| compound | space group | case | method | remark | result |
|---|---|---|---|---|---|
| Nb4N3 | I4/mmm | nickel interstitial | r2SCAN | - | QTAIM atomic charge q(Ni) -1.21 e; local magnetic moment on Ni 0 μ_B; defect relaxation volume 10.2 Å^3; nearest Ni–Nb separation 2.27 angstrom |
| interstitial Ni in a-SiCN:H with 21 at.% H | - | charge state q = +1, arithmetic mean over cells | r2SCAN | the glass is a bond-switching model; the guest binds to a flaw of the glass in some cells | Q_Bader(Ni) at the initial minimum of the migration path 0.32 e; net magnetic moment (spin) before the hop 1 μ_B; nearest-neighbor distance of Ni in the initial state of migration 1.76 angstrom; E_strain(IS) of the amorphous host, migration 1.10 eV |